Calculated properties

Task: estimate the r²SCAN + harmonic transition-state theory result for V_O near the a-Al₂O₃/a-SiO₂ interface (0.9 Å into the amorphous SiO2 from interface 1, total charge +1, reaction: Si-H-Si → Si-Si + H on a nearby anion) (remark: one path at one site in one model; only H's modes are counted; no tunnelling; not checked against measurements).
Answer: kinetic isotope effect on the forward rate, hydrogen over deuterium (at 125 °C) 2.3, kinetic isotope effect on the forward rate, hydrogen over deuterium (at 400 °C) 1.7, kinetic isotope effect on the reverse rate, hydrogen over deuterium (at 125 °C) 4.0 and kinetic isotope effect on the reverse rate, hydrogen over deuterium (at 400 °C) 2.4

Q: What does HSE06 on r²SCAN+rVV10 geometries give for substitutional Zn on the Ga site at the 180° domain wall lying in the (21-30) plane of wurtzite GaN (an IDB* with a kink every 2½ cells, whose step moves those kinks, charge -1, one defect per 87 Å² of wall) (remark: not checked against measurements; uncorrected for its images' field, which can attract the wall)?
A: The binding energy to the wall (positive if they attract) is 0.050 eV and the size of its energy difference between the two domains is 0.001 eV.

Task: estimate the ωB97M(2) with measured sublimation enthalpies result for the reaction Pt(CH3)3Cp(g) + 8 (CH3)2NNH2(g) → Pt(s) + 8 CH3NCH2(g) + 8 HCN(g) + 15 H2(g) (remark: the same calculation in ωB97M-V missed its lab check).
Answer: reaction enthalpy at 298 K 9.42 eV

Q: What does DFT-r2SCAN give for Al_Hf–Ta_Hf in o-hafnium dioxide [Pca2₁, No. 29] (in its lowest form at each charge) (remark: not checked against measurements)?
A: The transition level above valence band (0/-1) is 4.27 eV, the pressure coefficient of the transition level's height above the valence band (0/-1) is 17 meV/GPa and the pressure coefficient of the transition level's depth below the conduction band (0/-1) is -6 meV/GPa.

Task: estimate the r²SCAN on r²SCAN+rVV10 geometries result for a C atom (bonded to 3 H and Si; one of 5 alike) of intact adsorbed SiMe3(NHSiMe3) on Ta(110) (clean surface) (coverage 0.81 per nm²) (remark: the hole is probably overscreened in this small cell; a charge-transfer final state, so the main line may lie higher).
Answer: Bader charge of C (with the core hole, counting its charge) -1.40 e and adsorbate's gain of Bader electrons with the core hole (which overstates the charge transfer) 0.48

Task: estimate the r²SCAN-D4//ωB97X-D3(BJ) result for the gas-phase dissociative ionization e⁻ + Fe(CO)4(PMe3) → Fe(CO)4 + PMe3⁺ + 2 e⁻ (remark: not checked against measurements; the double hybrid and the other functionals disagree; a ground state's spin is unsure).
Answer: thermochemical threshold energy at 0 K 9.87 eV

Task: estimate the r²SCAN+rVV10 + harmonic transition-state theory on rescaled rev-vdW-DF2 geometries and vibrations result for outward diffusion of Cl at the Al-terminated γ-TiAl(110) surface (indices of the four-atom cell, 1.5 Cl atoms/nm², from its most stable site 2.15 to 5 Å deep to that up to 2.15 Å deep) (remark: not checked against measurements; the slab may have a lower magnetic state; metastable, as a structure with a displaced host atom lies lower; the saddle leads to a state with a displaced host atom).
Answer: log10 of the rate constant in s⁻¹ (200 °C) -3.4, log10 of the rate constant in s⁻¹ (300 °C) -0.5 and log10 of the rate constant in s⁻¹ (400 °C) 1.5

Task: estimate the r²SCAN on HSE06 geometries result for Fe_Zr in monoclinic zirconium oxide (charge -2, spin 2, about C1 symmetry, nucleus: O with 3 Zr at 2.11 to 2.21 Å and 1 Fe at 2.24 Å, 2.24 Å from the atom with the most spin, mean of 2 alike) (remark: in a test radical the isotropic part was over 25% off the all-electron value).
Answer: isotropic ¹⁷O hyperfine coupling a -8.13 MHz and axial ¹⁷O hyperfine coupling b (A∥ = a + 2b) -1.41 MHz

Q: What does r²SCAN+rVV10 give for the reaction GeCl2(g) → GeCl2* (addition to dangling bonds; the Ge atom bridges the two sites) at two bonded surface atoms (bare Ge and bare Ge) on otherwise hydrogen-terminated Ge(110) surface (1.36 nm² cell) (remark: not checked against measurements)?
A: The reaction energy (from the separated reactants to the product) is -1.03 eV.

Q: What does r²SCAN+rVV10 give for a substrate-free Hf₀.₅Zr₀.₅O₂ film 6 cation layers thick, cut parallel to the (101) plane of the tetragonal P42/nmc crystal (indexed on a 3.6 × 3.6 × 5.2 Å cell, Hf and Zr in alternate planes, with 2 H2O taken up on each face, doped with 2 N for O and 1 O vacancy per 45 Å² cell, dopants in the second cation layer at the face with the higher vacuum level before doping) (remark: this method missed its lab check; includes a lasting rearrangement of the host)?
A: The segregation energy from the film's middle (negative if favorable) is -0.100 eV per N.

Q: What does G₀W₀@r²SCAN + r²SCAN relaxation energies give for Nb_Pb in PZT 50/50 (Pb₂ZrTiO₆) [R3m, No. 160] (on the 3a site with 9 O neighbours at a mean 2.77 Å) (remark: less sure for a partly filled d or f shell; a charge may not be stable; the host's gap is unsure; not converged with the cell's size; not checked against measurements)?
A: The transition level above valence band (0/-1) is 3.41 eV.

Q: What does DD-PBE0 on HSE06 geometries give for Ga_Al–V_N in aluminum nitride (AlN) (charge 0, spin 1/2, about C1 symmetry, nucleus: N with 3 Al at 1.86 to 1.88 Å and 1 Ga at 1.97 Å, 1.97 Å from the atom with the most spin)?
A: The isotropic ¹⁴N hyperfine coupling a is 18.7 MHz, the axial ¹⁴N hyperfine coupling b (A∥ = a + 2b) is 2.36 MHz, the quadrupole coupling eQVzz/h of ¹⁴N is 1.05 MHz and the net spin on the atom (in its Voronoi cell) is 0.050 electrons.

Q: What does r²SCAN+rVV10 give for (0001)-oriented wurtzite-type Al₀.₆₇Sc₀.₃₃N between Ru(0001) electrodes at zero bias (8 cation planes thick, ordered alloy with zigzag chains of the rarer cation, hcp Ru strained to fit the film, abrupt single-domain model, polarized from bottom to top, with one N moved from the film's outermost layer into the electrode at the top interface, one per 83 Å², neutral cell, planes counted from the interface that the polarization points away from) (remark: not checked against measurements)?
A: The out-of-plane polar cation-anion offset in cation plane 1 is 0.49 Å, the out-of-plane polar cation-anion offset in cation plane 2 is 0.50 Å, the out-of-plane polar cation-anion offset in cation plane 3 is 0.50 Å, the out-of-plane polar cation-anion offset in cation plane 4 is 0.50 Å, the out-of-plane polar cation-anion offset in cation plane 5 is 0.51 Å and the out-of-plane polar cation-anion offset in cation plane 6 is 0.50 Å.

Q: What does HSE06 on r²SCAN geometries give for InGaZnO4 (R3m) with S on 2.78% of the O sites (1.4×10²¹ cm⁻³) (crystal with Ga and Zn in separate layers, periodic array of neutral dopants, site beside 1 Ga and 3 Zn, at the undoped r2SCAN lattice, site symmetry m, no spin-orbit coupling) (remark: not checked against measurements; another form is close in energy, and other methods may prefer it; the valence band edge is ill-defined)?
A: The shift on doping of the lowest level into which the valence band edge splits is -0.220 eV, the spectral weight of the lowest level into which the valence band edge splits is 40 %, the shift on doping of the second-lowest level into which the valence band edge splits is 0.459 eV and the spectral weight of the second-lowest level into which the valence band edge splits is 43 %.

Task: estimate the optB88-vdW//rev-vdW-DF2 result for HfNCl* → HfCl* + N* on the Hf/N-terminated HfN(100) surface (remark: this method puts whole depositions too far uphill).
Answer: reaction energy (each species adsorbed separately) 2.82 eV

Task: estimate the RPBE//r²SCAN+rVV10 result for the ligand transfer O* + MoF6 → O-MoF5* + F*, which hands F to a top Ti atom (originally bonded to 5 O) on bare rutile TiO2(110) (1.15 nm² cell) (remark: not checked against measurements; sensitive to the slab's thickness).
Answer: reaction energy (from the separated reactants to the product) -0.59 eV and reaction energy (from the separated reactants to the product, at the best site found) -0.66 eV